- interstitial N at the asymmetric 70° grain boundary (10 -6 -4 1)/(8 -6 -2 -9) in hcp Ru, site ranked 2 of 130 from the most stable by a learned potential, 0.99 solute atoms per nm²: DFT (PBEsol) (remark: not checked against measurements) impurity segregation energy from the most stable site in the ruthenium bulk (negative if the impurity is bound) -1.96 eV